Calculations on tetragonal K₂MgGeTe₄ [I-42m] with r2SCAN meta-GGA yield a ΔEf of -0.86 eV atom⁻¹.
With r2SCAN+D3(BJ), we obtain for monoclinic CsNaCdO₂ [C2/m] a ΔEf of -1.34 eV atom⁻¹.
With DFT (PBEsol), we obtain for antiperovskite Co₃CuN a ΔEf of -0.02 eV atom⁻¹.
With DFT (PBEsol), we obtain for Ba2GaTaO6 [P4/mmm] a ΔEf of -2.84 eV atom⁻¹.